Computed values

r2SCAN+rVV10 gives strontium-doped Hf0.5Zr0.5O2, monoclinic P21/c polymorph, 3.12% cation-site substitution, 1.56% of O sites vacant as compensation (clamped to the polar phase's (111) plane at 0% biaxial strain, in its own lowest orientation, one quasi-random Zr16Hf15SrO63 cell) (remark: the monoclinic phase is strongly distorted) a volume per cation site of 35.39 Å³ and a mean in-plane stress (positive if tensile) of 2.4 GPa. r2SCAN+rVV10 gives tetragonal (P42/nmc) HfO2:Ba with Ba at a cation-site fraction of 3.12% and compensating V_O at an O-site fraction of 1.56% (clamped to the polar phase's (001) plane at +1% biaxial strain, in its own lowest orientation, one quasi-random Hf31BaO63 cell) (remark: the tetragonal cell is distorted, and is tetragonal only on average) a volume per cation site of 34.08 Å³ and a mean in-plane stress (positive if tensile) of 4.5 GPa. r2SCAN+rVV10 gives wurtzite AlN containing 50 at.% scandium relative to total cations ((0001) film at +1% biaxial strain, one quasi-random Al24Sc24N48 cell, lowest unconstrained path found for polarization reversal in 48 formula units) a volume per cation site (at the transition state) of 23.37 Å³, a c/a ratio (at the transition state) of 1.351 and a calculated band gap (at the transition state) of 1.76 eV. r2SCAN+rVV10 gives polar orthorhombic ZrO2 containing Sn on 6.25% of cation sites and uncompensated V_O on 3.12% of O sites (stress-free, one quasi-random Zr30Sn2O62 cell) a volume per cation site of 34.04 Å³ and a mean polar displacement of the anions from their fluorite sites of 0.274 Å. r2SCAN+rVV10 gives wurtzite-structure GaN containing 8.33 at.% zinc and 8.33 at.% hafnium relative to total cations ((0001) film at 0% biaxial strain, one quasi-random Ga40Zn4Hf4N48 cell) a volume per cation site of 23.30 Å³, a c/a ratio of 1.612, a mean internal parameter u of 0.3798 and a mean in-plane stress (positive if tensile) of 0.0 GPa. r2SCAN+rVV10 predicts that polar orthorhombic (Pca21) ZrO2 with Gd on 6.25% of the cation sites and compensating vacancies on 1.56% of the O sites ((111) film at -2% biaxial strain, one quasi-random Zr30Gd2O63 cell) (remark: the polar phase is strongly distorted) has a volume per cation site of 33.84 Å³, a mean polar displacement of the anions from their fluorite sites of 0.185 Å and a mean in-plane stress (positive if tensile) of -4.9 GPa. r2SCAN+rVV10 predicts that polar orthorhombic (Pca21) HfO2 with Al on 6.25% of the cation sites and compensating vacancies on 1.56% of the O sites ((111) film at +1% biaxial strain, one quasi-random Hf30Al2O63 cell) has a volume per cation site of 33.15 Å³, a mean polar displacement of the anions from their fluorite sites of 0.234 Å and a mean in-plane stress (positive if tensile) of 2.7 GPa. r2SCAN+rVV10 gives polar orthorhombic (Pca21) ZrO2 with Lu on 6.25% of the cation sites and Nb on 6.25% of the cation sites (stress-free, one quasi-random Zr28Lu2Nb2O64 cell) a volume per cation site of 33.90 Å³ and a mean polar displacement of the anions from their fluorite sites of 0.287 Å. r2SCAN+rVV10 predicts that polar orthorhombic (Pca21) HfO2 ((111) film at -2% biaxial strain, uniform polarization reversal with oxygen crossing the cation planes, through Pbcm) has a volume per cation site (at the transition state) of 31.76 Å³ and a calculated band gap (at the transition state) of 4.99 eV. r2SCAN+rVV10 gives wurtzite AlN containing 16.7 at.% scandium relative to total cations (stress-free, one quasi-random Al40Sc8N48 cell, uniform polarization reversal through the layered hexagonal structure) a volume per cation site (at the transition state) of 20.78 Å³, a c/a ratio (at the transition state) of 1.297 and a calculated band gap (at the transition state) of 2.64 eV. r2SCAN+rVV10 gives rs-Al0.75Sc0.25N with 8.33 cation% In (stress-free, one quasi-random Al32Sc12In4N48 cell) a volume per cation site of 18.89 Å³. r2SCAN+rVV10 predicts that Al0.83Sc0.17N with 8.33% cation-site La doping in the layered-hexagonal (h-BN-type) phase, layers held planar (stress-free, one quasi-random Al36Sc8La4N48 cell) has a volume per cation site of 22.42 Å³ and a c/a ratio of 1.260. r2SCAN+rVV10 predicts that cubic (B1) Al0.75Sc0.25N with 6.25% Ca on the cation sublattice and 2.08% compensating vacancies on the N sublattice (stress-free, one quasi-random Al33Sc12Ca3N47 cell) has a volume per cation site of 18.92 Å³. r2SCAN+rVV10 predicts that tetragonal (P42/nmc) Hf0.5Zr0.5O2 with Y on 6.25% of the cation sites and Ta on 6.25% of the cation sites (clamped to the polar phase's (001) plane at -2% biaxial strain, in its own lowest orientation, one quasi-random Hf14Zr14Y2Ta2O64 cell) has a volume per cation site of 33.19 Å³ and a mean in-plane stress (positive if tensile) of -3.5 GPa. r2SCAN+rVV10 predicts that cubic zinc-blende AlN with 4.17% of the cations substituted by Zn and 4.17% by Ti (stress-free, one quasi-random Al44Zn2Ti2N48 cell) has a volume per cation site of 21.06 Å³. r2SCAN+rVV10 gives tetragonal (P42/nmc) ZrO2 with Se on 1.56% of the anion sites (stress-free, Zr32O63Se cell) (remark: the tetragonal cell is distorted, and is tetragonal only on average) a volume per cation site of 34.48 Å³.